Computed values

Q: What does r²SCAN give for cesium hexafluorohafnate [P-3m1, #164]?
A: The static dielectric constant is 7.3.

Q: What does HSE06+D3 give for methane [I-43m, #217] (remark: doubtful: two programs disagree under rev-vdW-DF2)?
A: The calculated band gap is 9.45 eV.